DFT results

| Formula | System | Theory | Remark | Bonded Al–C distance [angstrom] | d_min(Al_ads–O_surf) [angstrom] | d_max(Al–O) to the surface [angstrom] | Height above the topmost non-hydrogen atom of the adsorbate-free surface [angstrom] |
|---|---|---|---|---|---|---|---|
| bare Cu2O(111) | Al atom (in CH3Al; bonded to C, and to 3 O of the surface) of reacted AlMe3 (split into CH3Al (on O), CH3 (on O) and CH3CuO (with CuO from the slab, with no bond to the surface)), coverage 0.81 per nm² | r2SCAN+rVV10 | another termination may be more stable; the surface is metastable, as it has a lower form; includes a rearrangement of the slab; other products may be lower | 1.94 | 1.77 | 1.80 | 1.2 |